First-principles data

## niobium trialuminide in I4/mmm, D022 structure, in hydrostatic tension
r²SCAN results
hydrostatic tensile stress at a mean linear strain of 0.8%: 3.12 GPa
hydrostatic tensile stress at a mean linear strain of 2%: 7.20 GPa
hydrostatic tensile stress at a mean linear strain of 4%: 12.6 GPa
hydrostatic tensile stress at a mean linear strain of 6%: 16.7 GPa
hydrostatic tensile stress at a mean linear strain of 8%: 19.6 GPa
hydrostatic tensile stress at a mean linear strain of 10%: 21.5 GPa